At the r2SCAN+rVV10 level, Sr2GeSbAs (space group P21/m) shows a band centre from the Fermi level (filled shells, Sb 5p) of -2.39 eV, an electrons per atom (filled shells, As 4s) of 1.7, a band centre from the Fermi level (filled shells, As 4s) of -10.45 eV, an electrons per atom (filled shells, As 4p) of 4.5 and a band centre from the Fermi level (filled shells, As 4p) of -2.23 eV.

According to r2SCAN+rVV10, SnIr2Te6 (space group C2/m) has a band centre from the Fermi level (filled shells, Te 5s) of -11.86 eV, an electrons per atom (filled shells, Te 5p) of 4.1 and a band centre from the Fermi level (filled shells, Te 5p) of -3.62 eV.

According to r2SCAN, MgMnInS4 (space group Imma) has a band centre from the Fermi level (filled shells, S 3p) of -3.03 eV.

According to r2SCAN, Na2Zn3SnAs4 (space group Cm) has a band centre from the Fermi level (filled shells, As 4s) of -10.91 eV, an electrons per atom (filled shells, As 4p) of 4.4 and a band centre from the Fermi level (filled shells, As 4p) of -2.76 eV.

At the r2SCAN level, Cu3SnSe2S2 (space group C2) shows a band centre from the Fermi level (filled shells, Se 4p) of -3.42 eV, an electrons per atom (filled shells, S 3p) of 4.8 and a band centre from the Fermi level (filled shells, S 3p) of -3.99 eV.

At the r2SCAN+rVV10 level, La6SnAs2Te3 (space group C2/m) shows a band centre from the Fermi level (filled shells, Te 5s) of -11.89 eV, an electrons per atom (filled shells, Te 5p) of 4.4 and a band centre from the Fermi level (filled shells, Te 5p) of -3.63 eV.

At the r2SCAN+rVV10 level, La6Ge2Sb3Te (space group C2/m) shows a band centre from the Fermi level (filled shells, Ge 4p) of -0.68 eV, an electrons per atom (filled shells, Sb 5s) of 1.5, a band centre from the Fermi level (filled shells, Sb 5s) of -8.34 eV, an electrons per atom (filled shells, Sb 5p) of 3.8, a band centre from the Fermi level (filled shells, Sb 5p) of -1.52 eV and an electrons per atom (filled shells, Te 5s) of 1.6.

According to r2SCAN, KYCu2P2 (space group P-3m1) has a band centre from the Fermi level (filled shells, P 3p) of -3.43 eV.

At the r2SCAN+rVV10 level, Tl5I5Br (space group C2/m) shows a band centre from the Fermi level (filled shells, Br 4p) of -2.29 eV.

At the r2SCAN level, Sc4Hf2C3S3 (space group C2/c) shows a band centre from the Fermi level (filled shells, S 3p) of -4.75 eV.

At the r2SCAN+rVV10 level, La5PTe5 (space group C2/m) shows a band centre from the Fermi level (filled shells, Te 5s) of -11.54 eV, an electrons per atom (filled shells, Te 5p) of 4.4 and a band centre from the Fermi level (filled shells, Te 5p) of -3.21 eV.

According to r2SCAN, Y3SbP2 (space group P-3m1) has a band centre from the Fermi level (filled shells, P 3p) of -2.60 eV.

According to r2SCAN+rVV10, LiMnUSe4 (space group Imma) has a band centre from the Fermi level (filled shells, Se 4p) of -2.72 eV.

At the r2SCAN+rVV10 level, Y7SbAs5 (space group Cmcm) shows a band centre from the Fermi level (filled shells, As 4s) of -11.01 eV, an electrons per atom (filled shells, As 4p) of 3.9 and a band centre from the Fermi level (filled shells, As 4p) of -2.95 eV.

At the r2SCAN level, Ag4Bi3InS8 (space group R-3m) shows a band centre from the Fermi level (filled shells, In 5s) of -6.37 eV, an electrons per atom (filled shells, In 5p) of 1.5, an electrons per atom (filled shells, S 3p) of 4.8 and a band centre from the Fermi level (filled shells, S 3p) of -3.18 eV.

At the r2SCAN level, CrUS3 (space group Pnma) shows a band centre from the Fermi level (filled shells, S 3p) of -3.95 eV.

According to r2SCAN, Y6P3TeSe2 (space group C2/m) has a band centre from the Fermi level (filled shells, Te 5p) of -4.14 eV, an electrons per atom (filled shells, Se 4p) of 4.7 and a band centre from the Fermi level (filled shells, Se 4p) of -4.52 eV.

At the r2SCAN level, Y8PtP3Se4 (space group R-3m) shows a band centre from the Fermi level (filled shells, Se 4p) of -4.57 eV.

At the r2SCAN level, YScCr2Si2C (space group Cm) shows a band centre from the Fermi level (filled shells, Si 3p) of -3.19 eV, an electrons per atom (filled shells, C 2p) of 3.3 and a band centre from the Fermi level (filled shells, C 2p) of -3.43 eV.

According to r2SCAN+rVV10, La6Bi3SbSe2 (space group C2/m) has a band centre from the Fermi level (filled shells, Se 4p) of -4.24 eV.

According to r2SCAN+rVV10, Ag3Sb4Te8 (space group C2/m) has a band centre from the Fermi level (filled shells, Te 5s) of -11.23 eV, an electrons per atom (filled shells, Te 5p) of 4.4 and a band centre from the Fermi level (filled shells, Te 5p) of -2.80 eV.

According to r2SCAN+U+rVV10, K3TlMn2Br9 (space group P-3m1) has a band centre from the Fermi level (filled shells, Mn 3d) of -3.62 eV, an electrons per atom (filled shells, Br 4p) of 5.6 and a band centre from the Fermi level (filled shells, Br 4p) of -2.13 eV.

At the r2SCAN+rVV10 level, SrSnSb (space group Cmcm) shows a band centre from the Fermi level (filled shells, Sb 5p) of -2.86 eV.

According to r2SCAN, Ho2NiAs2 (space group P63/mmc) has a band centre from the Fermi level (filled shells, As 4p) of -3.28 eV.